{"formula": "bare W(110) vs. amorphous Si3N4 (4.3 nm⁻² NH2, 4.3 nm⁻² NH)", "case": "initial uptake of bis(cyclopentadienyl)dihydridomolybdenum after the inhibitor bis(dimethylamino)dimethylsilane (100 Pa; a full layer wherever it stays), precursor partial pressure 10 Pa", "xc": "transition-state theory on optB88-vdW//r2SCAN+rVV10 (no better than guessing on published processes)", "remark": "r2SCAN+rVV10 missed its lab check on sticking probabilities; first steps on ideal surfaces, not a film's selectivity; one patch of a glass that a learned potential made; the slab has a lower form; this approach missed its lab check on selectivity; uptake on W(110) may be too high", "log10 of the uptake rate on W(110) over that on Si3N4 (150 °C)": 8.9, "log10 of the uptake rate on W(110) over that on Si3N4 (250 °C)": 7.3, "log10 of the uptake rate on W(110) over that on Si3N4 (350 °C)": 6.2}